Computed values

Q: What does r²SCAN give for a regular C-C bond near the interface of SiO2 on the polar faces of 4H-SiC (model 4) (1.1 Å into the 4H-SiC from interface 1, the Si face, (0001), of 4H-SiC against SiO2, at a site bonded to 1 C + 3 Si) (remark: one site in one model; one charge is only metastable; the defect moves or rebonds away from this site; the same calculation in HSE06 missed its lab check)?
A: The transition level above valence band of 4H-SiC (+2/0) is -0.31 eV and the transition level above valence band of 4H-SiC (+1/0) is -1.29 eV.